Simulation summary

At the DFT (LDA) level, a neutral P-on-Ga antisite defect in In2GaAlP4 (R3m) (32-atom cell, chemical potentials of the pure elements) (remark: doubtful: it includes the strain energy of another functional's geometry) shows a ΔEf of 2.2 eV. According to DFT-PBEsol, neutral H at an interstitial site in beta-cobalt metal (27-atom cell, chemical potentials of the pure elements) has a ΔEf of -0.1 eV. According to MACE-MPA-0 (machine-learned potential), a neutral vacancy on the O sublattice (site 2 of 6) in Al3GaO6 (Cm) (30-atom cell, chemical potentials of the pure elements) has a ΔEf of 6.6 eV. At the PET-OMAD-S (machine-learned potential) level, a neutral vacancy on the Ti sublattice in gamma-TiCu (32-atom cell, Ti-rich growth conditions) shows a ΔEf of 2.9 eV. At the DFT-PBEsol level, a neutral vacancy on the Ge sublattice in Ge2N2O (Cm) (30-atom cell, chemical potentials of the pure elements) shows a ΔEf of 10.3 eV. At the DFT-PBEsol level, a neutral P-on-As antisite defect (site 4 of 5) in In6PAs5 (Cm) (36-atom cell, chemical potentials of the pure elements) shows a ΔEf of 0.0 eV. At the PET-OMAD-S (machine-learned potential) level, neutral H at an interstitial site in YSc5N6 (P-3m1) (36-atom cell, chemical potentials of the pure elements) shows a ΔEf of 0.6 eV. At the DFT-PBE level, a neutral Ti-on-Ge antisite defect (next to 4 Hf, 2 Si and 3 Ti) in HfTiSiGe (P1) (32-atom cell, chemical potentials of the pure elements) (remark: doubtful: it includes the strain energy of another functional's geometry) shows a ΔEf of 2.4 eV. According to PBE+D3(BJ), a neutral Pt-on-S antisite defect in Pt3SSe5 (P3m1) (36-atom cell, chemical potentials of the pure elements) has a ΔEf of 1.0 eV. According to PET-OMAD-S (machine-learned potential), a neutral Pt-on-Ge antisite defect in PtPdGeSi (Pmn2_1) (32-atom cell, chemical potentials of the pure elements) has a ΔEf of 0.7 eV. At the LAK level, a neutral Al vacancy in AlN (F-43m) (32-atom cell, Al-rich) (remark: doubtful: it includes the strain energy of another functional's geometry) shows a ΔEf of 9.0 eV. At the DFT (r2SCAN) level, a neutral O interstitial in anatase (titanium(IV) oxide) (30-atom cell, O-rich growth conditions) (remark: doubtful: it includes the strain energy of another functional's geometry) shows a ΔEf of 1.4 eV. At the rVV10 level, a neutral C interstitial in tin monocarbide (SnC) (P6_3mc) (36-atom cell, Sn-rich growth conditions) (remark: doubtful: it includes the strain energy of another functional's geometry) shows a ΔEf of 3.6 eV. At the PET-OMAD-S (machine-learned potential) level, a neutral vacancy on the N sublattice (next to 2 Hf, 1 Nb and 3 Ti) in HfTi2NbN4 (P-1) (32-atom cell, chemical potentials of the pure elements) shows a ΔEf of 2.8 eV. According to RPBE, neutral Li at an interstitial site in Sn4SiGe3 (P3m1) (32-atom cell, chemical potentials of the pure elements) (remark: doubtful: it includes the strain energy of another functional's geometry) has a ΔEf of 0.1 eV. According to rev-vdW-DF2, a neutral C-on-Si antisite defect (site 1 of 2) in Ge5Si2C (P3m1) (32-atom cell, chemical potentials of the pure elements) has a ΔEf of 1.8 eV. According to SevenNet-l3i5+D3(BJ) (machine-learned potential), a neutral vacancy on the Nb sublattice in BNbO4 (I4_1/amd) (36-atom cell, chemical potentials of the pure elements) has a ΔEf of 15.9 eV. According to DFT (r2SCAN), a neutral vacancy on the Ta sublattice (site 2 of 5) in Ta5NbC3 (P1) (36-atom cell, chemical potentials of the pure elements) has a ΔEf of 5.5 eV. At the DFT-PBE level, a neutral vacancy on the Sc sublattice (site 2 of 5) in ScZr (P3m1) (40-atom cell, Sc-rich growth conditions) shows a ΔEf of 2.3 eV. At the PET-OMat-S (machine-learned potential) level, a neutral Li-on-Bi antisite defect in Li2BiSbO6 (R3) (40-atom cell, chemical potentials of the pure elements) shows a ΔEf of 4.6 eV. According to DFT (LDA), a neutral Ge-on-Si antisite (site 3 of 9) in GeSi9 (R3m) (30-atom cell, Ge-rich) (remark: doubtful: it includes the strain energy of another functional's geometry) has a ΔEf of 0.0 eV. According to MACE-MPA-0 (machine-learned potential), a neutral vacancy on the O sublattice (site 1 of 2) in potassium tantalum oxide (KTaO3) (P4/mmm) (-1% biaxial (001) strain, 30-atom supercell, elemental reference states) has a ΔEf of 5.6 eV. According to revPBE, a neutral vacancy on the P sublattice (next to 2 Al and 2 In) in InAl2P3 (Imm2) (30-atom cell, chemical potentials of the pure elements) (remark: doubtful: it includes the strain energy of another functional's geometry) has a ΔEf of 2.8 eV. At the MACE-MPA-0 (machine-learned potential) level, neutral Li at an interstitial site in hexagonal lanthanum trichloride (P6_3/m) (24-atom cell, La-rich growth conditions) shows a ΔEf of -0.9 eV.